Cs4Au2HCl in P2/m by HSE -> calculated maximum bandgap in the neighbourhood of the Fermi energy 2.884 eV, calculated highest occupied to lowest unoccupied eigenvalue gap 2.884 eV
CaPb2SnTe4 in P2/m, Al_Sn, 1 in 4 by r²SCAN -> calculated maximum bandgap in the neighbourhood of the Fermi energy 0.270 eV, calculated highest occupied to lowest unoccupied eigenvalue gap 0.000 eV
Al8As3Sb5 in Pm, Bi substituting for Sb (site 2 of 4), 1 in 20 by optB86b-vdW -> calculated maximum bandgap in the neighbourhood of the Fermi energy 0.783 eV, calculated highest occupied to lowest unoccupied eigenvalue gap 0.783 eV
Rb2NaInI4 in P2/m by r2SCAN+D3(BJ) -> calculated maximum bandgap in the neighbourhood of the Fermi energy 3.130 eV, calculated highest occupied to lowest unoccupied eigenvalue gap 3.130 eV
Ga4Al2AsSb5 in P1 by HSE -> calculated maximum bandgap in the neighbourhood of the Fermi energy 1.111 eV, calculated highest occupied to lowest unoccupied eigenvalue gap 1.111 eV
NaAcTe2 in R-3m, Ac_i×, 28-atom cell by HSEsol (remark: doubtful: a label or description may not fit the structure that was computed) -> calculated maximum bandgap in the neighbourhood of the Fermi energy 1.626 eV
Ga8N7P in Cm by HSE -> calculated maximum bandgap in the neighbourhood of the Fermi energy 1.848 eV, calculated highest occupied to lowest unoccupied eigenvalue gap 1.848 eV
CaV2O5 in Pmmn by GGA-PBEsol -> calculated maximum bandgap in the neighbourhood of the Fermi energy 2.466 eV, calculated highest occupied to lowest unoccupied eigenvalue gap 0.437 eV
Rb4KI5 in Immm by HSE -> calculated maximum bandgap in the neighbourhood of the Fermi energy 4.840 eV, calculated highest occupied to lowest unoccupied eigenvalue gap 4.840 eV
ilmenite NiTiO3 in R-3, F substituting for O, 1 in 24 by GGA-PBEsol (remark: not the ground state) -> calculated maximum bandgap in the neighbourhood of the Fermi energy 0.664 eV, calculated highest occupied to lowest unoccupied eigenvalue gap 0.000 eV
Ga7P3As4 in Imm2 by GGA-PBEsol -> calculated maximum bandgap in the neighbourhood of the Fermi energy 0.936 eV, calculated highest occupied to lowest unoccupied eigenvalue gap 0.936 eV
CaGeO3 perovskite in Pnma by DD-RSH-CAM -> calculated maximum bandgap in the neighbourhood of the Fermi energy 5.411 eV, calculated highest occupied to lowest unoccupied eigenvalue gap 5.411 eV
HfTiN2O in I4mm, Ga substituting for Ti, 1 in 5 by HSE -> calculated maximum bandgap in the neighbourhood of the Fermi energy 2.615 eV, calculated highest occupied to lowest unoccupied eigenvalue gap 0.000 eV
NaLi2AsO4 in Pmn21 by HSE -> calculated maximum bandgap in the neighbourhood of the Fermi energy 6.163 eV, calculated highest occupied to lowest unoccupied eigenvalue gap 6.163 eV
InAl3P4 in Pm, H_i×, 32-atom cell by HSE -> calculated maximum bandgap in the neighbourhood of the Fermi energy 1.379 eV, calculated highest occupied to lowest unoccupied eigenvalue gap 0.000 eV
Tl2ZrBr6 in C2/m, Cd_Tl, 1 in 8 by ωB97X (remark: doubtful) -> calculated maximum bandgap in the neighbourhood of the Fermi energy 5.282 eV
SnZnSSe, Cd substituting for Zn in a sheet, 1 in 9 by HSE12s -> calculated maximum bandgap in the neighbourhood of the Fermi energy 2.484 eV, calculated highest occupied to lowest unoccupied eigenvalue gap 2.484 eV
CoSb2-type IrN2 by GGA-PBEsol -> calculated maximum bandgap in the neighbourhood of the Fermi energy 0.426 eV, calculated highest occupied to lowest unoccupied eigenvalue gap 0.426 eV
GaBP2 in Pmc21, Ge substituting for P (site 2 of 2), 1 in 16 by HSE -> calculated maximum bandgap in the neighbourhood of the Fermi energy 0.235 eV, calculated highest occupied to lowest unoccupied eigenvalue gap 0.000 eV
SnGeSi2O8 in P2, V_O× (site 1 of 4), 24-atom cell by RS-DDH -> calculated maximum bandgap in the neighbourhood of the Fermi energy 4.551 eV, calculated highest occupied to lowest unoccupied eigenvalue gap 4.551 eV
Rb2Cu2STe in Amm2 by DD-r2SCANH -> calculated maximum bandgap in the neighbourhood of the Fermi energy 3.461 eV, calculated highest occupied to lowest unoccupied eigenvalue gap 3.461 eV
BaZnP2O7 in P-1, Sr_Ba, 1 in 4 by r²SCAN -> calculated maximum bandgap in the neighbourhood of the Fermi energy 5.244 eV, calculated highest occupied to lowest unoccupied eigenvalue gap 5.244 eV
Li2MnTeO6 in R3, Nb substituting for Te, 1 in 4 by HSE (remark: doubtful: the run may have ended in a false, metastable or unconverged electronic or spin state) -> calculated maximum bandgap in the neighbourhood of the Fermi energy 2.179 eV, calculated highest occupied to lowest unoccupied eigenvalue gap 0.000 eV
Cs2Hg3I8 in P1, Se substituting for I (site 4 of 5), 1 in 16 by DD-r2SCANH (remark: doubtful) -> calculated maximum bandgap in the neighbourhood of the Fermi energy 1.747 eV, calculated highest occupied to lowest unoccupied eigenvalue gap 1.747 eV